Calculations on a surface Hf atom (bonded to 6 O, and to O of the adsorbate; 1.5 Å below the adsorbate-free surface's top heavy atom; one of 2 alike) beside intact adsorbed Hf(OtBu)4 on hydroxylated monoclinic HfO2(-111), with 2.3 terminal OH and 2.3 bridging OH per nm² (coverage 0.57 per nm²) with PBEsol ΔSCF on r²SCAN+rVV10 geometries (remark: its lab check passed, but had no case like this; less sure for a transition metal in a compound) yield a core-level Hf 4f7/2 binding-energy shift (relative to the substrate's own line) of -0.02 eV.